PET-MAD-S 1.6 (machine-learned potential) gives CsY2TlSe4 (P-6m2) an energy of formation of -1.8 eV/atom.
DFT-HSE06 predicts that PdAuIn2 (P-3m1) has an energy of formation of -0.4 eV/atom.